At the LDA level, substitutional As on the S site (AsS) (site 3 of 4) in Hf3PtS8 (C2/m) (1 of 24 replaced) shows a total spin moment per cell of 1 μ_B and a maximum site-projected spin moment of 0.201 μ_B.
At the SevenNet-l3i5 (machine-learned potential) level, CaO12Pb4Ru2Sr (P-1) shows a bulk modulus B of 82 GPa.